Simulation summary

KBa2O6Br (R-3) by DFT-PBEsol -> elastic Debye temperature θ_D 280.9 K
Ca2Ti2SnO8 (C2/m) by DFT-PBEsol -> elastic Debye temperature θ_D 458.4 K
HfMo5 (Cmmm), using the TiMo5 cell parameters by DFT-PBEsol -> elastic Debye temperature θ_D 426.3 K
inverse Heusler Fe2CoSi (F-43m) by DFT-r2SCAN -> elastic Debye temperature θ_D 574.2 K
NaBiZr2O6 (C2/m) by DFT-PBEsol -> elastic Debye temperature θ_D 319.3 K
Rb2FeSe2 (Ibam) by DFT-PBEsol -> elastic Debye temperature θ_D 160.6 K
Rb2Sb2TeSe3 (P1) by DFT-r2SCAN -> elastic Debye temperature θ_D 112.8 K
LuRu2BP (Cmcm) by DFT-PBEsol -> elastic Debye temperature θ_D 377.6 K
CuPbSeF (P4/nmm) by DFT-r2SCAN -> elastic Debye temperature θ_D 205.8 K
Ga5PAs3Sb (Imm2) by GFN1-xTB (tight binding) -> elastic Debye temperature θ_D 275.3 K
MgIn2 (I4/mmm) by DFT-PBEsol -> elastic Debye temperature θ_D 141.9 K
Nb2Au (C2/m) by DFT-PBEsol -> elastic Debye temperature θ_D 279.4 K
thallium hexafluoroantimonate (TlSbF6) (R-3m), initial space group C2/m by DFT-r2SCAN -> elastic Debye temperature θ_D 161.5 K
TaOF2 (P4/mmm) by DFT-PBEsol -> elastic Debye temperature θ_D 379.3 K
LiNbTe2 (P63/mmc) by WC -> elastic Debye temperature θ_D 272.2 K
Ag2ZnBr2I2 (P1) by DFT-r2SCAN -> elastic Debye temperature θ_D 111.6 K
AgGa4AlSe8 (P-42m) by DFT-r2SCAN -> elastic Debye temperature θ_D 229.5 K
BaAl2Ga2O7 (P6_3/m), external pressure of 4.5 GPa by DFT-r2SCAN -> elastic Debye temperature θ_D 585.2 K
HfAlGa2 (P4/mmm) by DFT-PBEsol -> elastic Debye temperature θ_D 292.8 K
K5AgO2Se (P4/mmm) by HISS -> elastic Debye temperature θ_D 231.1 K
GaHfZr2N4 (P2/m), using the ScHfZr2N4 cell parameters by DFT-PBEsol -> elastic Debye temperature θ_D 520.1 K
TaVGe (Imma) by DFT-HSE06 -> elastic Debye temperature θ_D 409.2 K
CaBePH (P3m1) by DFT-r2SCAN -> elastic Debye temperature θ_D 685.0 K
Nb2Co2Al (Immm) by DFT-PBEsol -> elastic Debye temperature θ_D 386.2 K